When a substitutional Au atom next to Mn in an interstitial position in Si (charge 0, spin 2, about Cs symmetry, nucleus: Au with 4 Si at 2.33 to 2.47 Å and 1 Mn at 2.54 Å, part of the defect, 2.54 Å from the atom with the most spin) is calculated with HSE06 (remark: transition-metal guests' couplings missed their lab check; sensitive to the k-mesh; rough, as it's sensitive to the k-mesh; the orbital term is left out, and may be large), the ¹⁹⁷Au Fermi contact term a_iso is 6.87 MHz and the axial hyperfine constant b of the ¹⁹⁷Au nucleus (where A∥ = a + 2b) is -3.38 MHz.